{"formula": "amorphous SiO2 with 4.1 OH per 100 Å² of surface", "case": "bis(tert-butylimido)bis(dimethylamido)molybdenum adsorbed on a full inhibitor layer of trimethoxy(propyl)silane (bound by Si(nPr)(OMe)3 + H* → SiC5H13O2* + CH4O; 2.8 per nm²), less one molecule per cell,, A = 1.45 nm², P = 10 Pa", "xc": "transition-state theory on HSE06-D3(BJ)//r²SCAN+rVV10", "remark": "not checked against measurements; one patch of a glass that a learned potential made; the slab has a lower form; with estimated vibrations", "log10(θ) at adsorption-desorption equilibrium for the intact molecule, 250 °C, reactions ignored": -7.1}